monoclinic zirconium dioxide, calcium incorporated on the zirconium sublattice neighboring niobium incorporated on the zirconium sublattice, charge -1, atom: Nb with 7 O at 1.85 to 2.27 Å, part of the defect
functional: PBEsol ΔSCF on r²SCAN geometries
remark: such values missed their lab check, which had only other elements
Nb 3d XPS chemical shift vs. Nb on the Zr site (q = +1): -0.48 eV